Task: estimate the r2SCAN+rVV10 result for an F atom (bonded to Mo; F-Mo 1.83 Å; one of 2 alike) of intact adsorbed MoF6 on hydroxyl-covered monoclinic HfO2(-111) with OH densities of 2.3 nm⁻² (terminal) and 2.3 nm⁻² (bridging) (coverage 0.76 per nm²) (remark: partly dissociated, with a bond stretched by over 18%).
Answer: perpendicular height above the outermost heavy atom of the adsorbate-free substrate 2.1 Å

Q: What does r2SCAN+rVV10 give for an N atom (bonded to 2 C and Ta; N-C 1.44 Å, N-Ta 2.06 Å) of intact adsorbed Ta(NMe2)5 on bare, unpassivated (100) TiN (coverage 0.86 per nm²)?
A: The perpendicular height above the outermost heavy atom of the adsorbate-free substrate is 4.4 Å.

Q: What does r2SCAN+rVV10 give for an F atom (bonded to Si; F-Si 1.69 Å; one of 3 alike) of intact adsorbed SiF4 on amorphous Al2O3 with 7.2 OH per nm² (coverage 0.90 per nm²) (remark: one small patch, and a learned potential made the glass; the surface is metastable, as it has a lower form; a bond of the surface opens)?
A: The perpendicular height above the outermost heavy atom of the adsorbate-free substrate is -1.5 Å.

Task: estimate the r2SCAN+rVV10 result for an N atom (in C6H19N3OTa; bonded to 2 C and Ta; N-C 1.45 to 1.46 Å, N-Ta 2.00 Å) of the adsorbed product of the step O-Ta(NMe2)4* + H2O → O-Ta(NMe2)3(OH)* + HNMe2 (earlier: Ta(NMe2)5 binds at O-H and loses NMe2 as HNMe2) on α-cristobalite SiO2(101) with 4.9 single silanols per nm² (coverage 0.61 per nm²) (remark: the product may have lower forms).
Answer: perpendicular height above the outermost heavy atom of the adsorbate-free substrate 2.5 Å

Q: What does r2SCAN+rVV10 give for a C atom (bonded to 3 F and C; C-F 1.34 to 1.35 Å, C-C 1.53 Å) of intact adsorbed hexafluoroacetylacetone (enol) on adsorbate-free Ir(111) (coverage 0.98 per nm²)?
A: The perpendicular height above the outermost heavy atom of the adsorbate-free substrate is 3.2 Å.

Task: estimate the r2SCAN+rVV10 result for a Cl atom (in Cl3Hf; bonded to Hf, and to Zr of the surface; Cl-Hf 2.49 Å, Cl-surface Zr 2.81 Å) of the adsorbed product of the step HfCl4 → HfCl3* + Cl* on bare m-ZrO2(-111) surface (coverage 0.75 per nm²) (remark: the product may have lower forms).
Answer: perpendicular height above the outermost heavy atom of the adsorbate-free substrate 1.4 Å

Task: estimate the r2SCAN+rVV10 result for an N atom (bonded to 2 C and Ta, and to Si of the surface; N-C 1.48 Å, N-Ta 2.47 Å, N-surface Si 1.89 Å) of intact adsorbed Ta(NMe2)5 on bare (100)-oriented silicon surface with asymmetric dimers in a primitive (2×2) pattern (coverage 0.85 per nm²) (remark: partly dissociated, with a bond stretched by over 18%; at best metastable, as a reacted form is lower).
Answer: perpendicular height above the outermost heavy atom of the adsorbate-free substrate 1.3 Å

Task: estimate the r2SCAN+rVV10 result for an F atom (bonded to Ga of the surface; F-surface Ga 1.75 Å) of reacted NF3 (split into NO (with O from the slab, on O), F (on In and Zn) and 2 × F (on Ga)) on bare a-InGaZnO4 (coverage 0.86 per nm²) (remark: one small patch, and a learned potential made the glass; other products may be lower).
Answer: perpendicular height above the outermost heavy atom of the adsorbate-free substrate -1.1 Å

Q: What does r2SCAN+rVV10 give for an O atom (bonded to C; O-C 1.15 Å) of intact adsorbed tricarbonyl(1,3-cyclohexadiene)ruthenium on adsorbate-free Cu(111) (coverage 1.14 per nm²) (remark: at best metastable, as a reacted form is lower)?
A: The perpendicular height above the outermost heavy atom of the adsorbate-free substrate is 3.3 Å.

Task: estimate the r2SCAN+rVV10 result for a Cl atom (bonded to Ta of the surface; Cl-surface Ta 2.41 Å) of reacted Cl2 (split into 2 × Cl (on Ta)) on bare cubic TaN(100), distorted (coverage 0.65 per nm²) (remark: the thin slab distorts; the surface is metastable, as it has a lower form; other products may be lower).
Answer: perpendicular height above the outermost heavy atom of the adsorbate-free substrate 1.8 Å

Task: estimate the r2SCAN+rVV10 result for an N atom (bonded to 2 C and Ti; N-C 1.45 Å, N-Ti 1.99 Å) of intact adsorbed Ti(NMe2)4 on bare, unpassivated (110) RuAl (coverage 1.00 per nm²).
Answer: perpendicular height above the outermost heavy atom of the adsorbate-free substrate 4.7 Å

Task: estimate the r2SCAN+rVV10 result for an O atom (in C3NiO3; bonded to C; O-C 1.17 Å; one of 2 alike) of reacted Ni(CO)4 (split into C3NiO3 (on Al and Ni) and CO (on Ni)) on bare NiAl(110) (coverage 1.08 per nm²) (remark: other products may be lower).
Answer: perpendicular height above the outermost heavy atom of the adsorbate-free substrate 2.8 Å

Task: estimate the r2SCAN+rVV10 result for a C atom (bonded to H, 2 C and Co, and to 2 Mo of the surface) of intact adsorbed CoCp2 on bare Mo(110) (coverage 0.89 per nm²) (remark: partly dissociated, with a bond stretched by over 18%).
Answer: perpendicular height above the outermost heavy atom of the adsorbate-free substrate 1.9 Å

Q: What does r2SCAN+rVV10 give for an O atom (bonded to Mo, and to Mg of the surface; O-Mo 1.72 Å, O-surface Mg 2.13 Å) of intact adsorbed MoO2Cl2 on bare, unpassivated (100) MgO (coverage 0.71 per nm²) (remark: a bond of the surface opens)?
A: The perpendicular height above the outermost heavy atom of the adsorbate-free substrate is 2.2 Å.

Q: What does r2SCAN+rVV10 give for a Co atom (bonded to 4 C, and to 2 Si and 2 Ni of the surface) of intact adsorbed CoCp(CO)2 on NiSi(010) (clean surface, Pnma indexing, b = shortest axis) (coverage 0.89 per nm²) (remark: the thin slab distorts; the surface is metastable, as it has a lower form; partly dissociated, with a bond stretched by over 18%; a bond of the surface opens)?
A: The perpendicular height above the outermost heavy atom of the adsorbate-free substrate is 1.2 Å.

Q: What does r2SCAN+rVV10 give for an O atom (in C4CrO4; bonded to C, and to Ru of the surface; O-C 1.22 Å, O-surface Ru 2.19 Å) of reacted Cr(CO)6 (split into C4CrO4 (on Ru) and 2 × CO (on Ru)) on adsorbate-free Ru(0001) (coverage 0.99 per nm²) (remark: other products may be lower)?
A: The perpendicular height above the outermost heavy atom of the adsorbate-free substrate is 2.2 Å.

Q: What does r2SCAN+rVV10 give for a C atom (in C8H21N2Si; bonded to 3 C and N; C-C 1.52 to 1.53 Å, C-N 1.52 Å) of reacted SiH2(NHtBu)2 (split into C8H21N2Si (on Co and Si) and H (on Co and Si)) on CoSi2(111) without adsorbates, its outer trilayer consisting of one Co plane between two Si planes (coverage 0.91 per nm²) (remark: other products may be lower)?
A: The perpendicular height above the outermost heavy atom of the adsorbate-free substrate is 3.2 Å.

Task: estimate the r2SCAN+rVV10 result for an F atom (in F5Mo; bonded to Mo; F-Mo 1.90 Å; one of 4 alike) of the adsorbed product of the step N-H* + MoF6 → N-MoF5* + HF on β-Si3N4(0001) slab terminated by 6.0 NH2 and 6.0 NH per square nanometer of surface (coverage 0.67 per nm²) (remark: the product may have lower forms).
Answer: perpendicular height above the outermost heavy atom of the adsorbate-free substrate 1.5 Å

Q: What does r2SCAN+rVV10 give for an N atom (in C6H18HfN3; bonded to 2 C and Hf; N-C 1.45 to 1.47 Å, N-Hf 2.07 Å) of the adsorbed product of the step Hf(NMe2)4 → Hf(NMe2)3* + NMe2* on pristine rutile TiO2(110) (coverage 0.87 per nm²) (remark: the product may have lower forms)?
A: The perpendicular height above the outermost heavy atom of the adsorbate-free substrate is 1.5 Å.

Q: What does r2SCAN+rVV10 give for an O atom (bonded to C; O-C 1.14 Å; one of 2 alike) of intact adsorbed dicobalt hexacarbonyl tert-butylacetylene on adsorbate-free Rh(111) (coverage 1.01 per nm²) (remark: at best metastable, as a reacted form is lower)?
A: The perpendicular height above the outermost heavy atom of the adsorbate-free substrate is 3.9 Å.